First-principles data

formula  symmetry  system  method  surface energy [J/m2]
Er2Al  Pnma, no. 62  (102) slab  r2SCAN  1.35